Rb2SiS3 (C2/m) by r²SCAN+rVV10 → average Bader charge of Rb 0.83 e, average Bader charge of Si 2.68 e, average Bader charge of S -1.45 e